{"compound": "gaseous Ta(N(CH3)2)5", "system": "10 Pa in 100 Pa of N2", "method": "unimolecular rate theory on ωB97M(2)//PBE0-D3(BJ)", "remark": "the same calculation in ωB97M-V missed its lab check on main-group rates", "log10 of the total one-step unimolecular decomposition rate in s⁻¹ (100 °C)": -6.4, "log10 of the total one-step unimolecular decomposition rate in s⁻¹ (200 °C)": -2.1, "log10 of the total one-step unimolecular decomposition rate in s⁻¹ (300 °C)": 0.7, "log10 of the total one-step unimolecular decomposition rate in s⁻¹ (400 °C)": 2.7, "temperature at which the total one-step unimolecular decomposition rate reaches 0.01 s⁻¹ [°C]": 205}
{"compound": "a-Si3N4 with 4.3 NH2/nm² and 4.3 NH/nm²", "system": "reaction Hhfac → hfac* + H* (by O-H scission, opening one of the surface's Si-N bonds; Hhfac = hexafluoroacetylacetone (enol)), cell footprint 1.16 nm²", "method": "ωB97M-V//r2SCAN+rVV10", "remark": "r2SCAN+rVV10 missed its lab check on barriers; its edge-sharing tetrahedra may be unusually reactive; one patch of a glass that a learned potential made; the slab has a lower form", "activation barrier (from the adsorbed state) [eV]": 0.19, "transition-state energy (relative to the separated reactants) [eV]": -0.68, "largest barrier from a minimum on the path itself [eV]": 0.41}
{"compound": "monoclinic GaInO4Zn", "space_group": "P2/m", "system": "N–vacancy complex (N_O–V_O), ordered cation sublattice, sites O(2 Ga + 2 Zn, d̄ = 2.03 Å) and O(3 In + 1 Zn, d̄ = 2.12 Å), M = 0 μB at q = +3 and 1 μB at q = +2", "method": "HISS", "remark": "one charge is never the lowest (negative U); a lower electronic state was found; the pair isn't bound at some charges; one vibration describes it poorly; such values missed their lab check", "Huang Rhys factor (charge +3, from the geometry of charge +2)": 83, "effective phonon energy (charge +3, along the +3/+2 configuration coordinate) [meV]": 28, "effective phonon energy (charge +2, along the +3/+2 configuration coordinate) [meV]": 39}
{"compound": "C2H2 on Si-terminated TiSi(210) (b < c < a setting)", "method": "rev-vdW-DF2", "shortest bond from adsorbate C to surface Si [Å]": 1.92, "shortest bond from adsorbate C to surface Ti [Å]": 2.20, "C-H bond length within the adsorbate [Å]": 1.10, "C-C bond length within the adsorbate [Å]": 1.42}
{"compound": "SiH3(NEt2) adsorbed on bare Ru(0001)", "system": "coverage 0.99 per nm², reacted: split into SiC4H10N (on Ru) and 3 × H (on Ru), 2 Si-H and 1 C-H bonds opened", "method": "r2SCAN+rVV10", "remark": "this method missed its lab check", "reactive adsorption energy from the gas (negative if exothermic) [eV]": -4.51}
{"compound": "wurtzite GaN with Gd on 33.3% of the cation sites", "system": "(0001) film at +1% biaxial strain, one quasi-random Ga32Gd16N48 cell", "method": "r²SCAN", "remark": "not checked against measurements", "longitudinal sound speed along c at open circuit [km/s]": 5.85}
{"compound": "OH-terminated amorphous SiO2 (4.1 OH nm⁻²)", "system": "reaction O-H* + Mo(cht)(CO)3 → O-Mo(CO)3(cht·H)* (Mo(cht)(CO)3 = tricarbonyl(cycloheptatriene)molybdenum) at a full inhibitor layer of trimethoxy(propyl)silane (bound by Si(nPr)(OMe)3 + H* → SiC5H13O2* + CH4O; 2.8 per nm²), 1.45 nm² supercell, gas pressure 10 Pa", "method": "transition-state theory on r2SCAN+rVV10", "remark": "not checked against measurements; from a constrained structure, not a true saddle; one patch of a glass that a learned potential made; the final products' energy is unknown; the slab has a lower form; with estimated vibrations", "log10 of the net rate per site in s⁻¹, ignoring competing reactions (150 °C)": -28.4, "log10 of the net rate per site in s⁻¹, ignoring competing reactions (250 °C)": -23.3, "log10 of the net rate per site in s⁻¹, ignoring competing reactions (350 °C)": -19.7}
{"compound": "breakdown of CCCCC already adsorbed on Co/Si-terminated CoSi(100) into CCCC* and adsorbed C", "method": "optB88-vdW//rev-vdW-DF2", "remark": "not checked against measurements; the surface itself rearranges", "reaction energy (each species adsorbed separately) [eV]": 0.61}